{"formula": "AuSbS2", "sg": "Pnma", "case": "3 GPa", "xc": "HSE06", "a-axis length [Å]": 6.182, "lattice constant b [Å]": 3.777, "unit-cell parameter c [Å]": 15.16, "ρ [g/cc]": 7.183, "mean nearest-neighbour distance [Å]": 2.426, "mean Au-site bond distance (CN = 4) [Å]": 2.495}
{"formula": "Ca4HgSe5", "sg": "R-3m", "xc": "PBEsol", "V/N [Å³ per atom]": 25.0}
{"formula": "BiOF", "sg": "R-3m", "xc": "r2SCAN", "remark": "doubtful", "m_h* (harmonic average over directions) [m_0]": 1.623}
{"formula": "SrIrNi", "sg": "Imma", "case": "+1.6% strain along the [100] axis, no transverse cell relaxation", "xc": "r2SCAN", "mean nearest-neighbour distance [Å]": 2.824, "minimum first-shell distance around Ni [Å]": 2.678, "largest Ni–ligand distance in the first coordination shell [Å]": 2.686}
{"formula": "Mo3Au5", "sg": "Pmm2", "xc": "HSE06", "mean density of states in a window of roughly ±0.2 eV centred on E_F [states/eV per atom]": 0.327}
{"formula": "Co3PtPd", "sg": "R3m", "case": "↑↓↑↓ spin stacking of (11-20) planes", "xc": "r2SCAN", "ρ [g/cc]": 12.00, "mean nearest-neighbour distance [Å]": 2.524}
{"formula": "W3Ni4", "sg": "I4/mmm", "xc": "LDA", "mean density of states in a window of roughly ±0.2 eV centred on E_F [states/eV per atom]": 0.945}
{"formula": "CoPd", "sg": "Pmma", "case": "ε_biax = -3% in the (001) plane", "xc": "MEAM (force field)", "strain-induced change in total energy [meV/atom]": 45.93, "direction-averaged in-plane stress σ_ip (positive for tension) [GPa]": -19.63}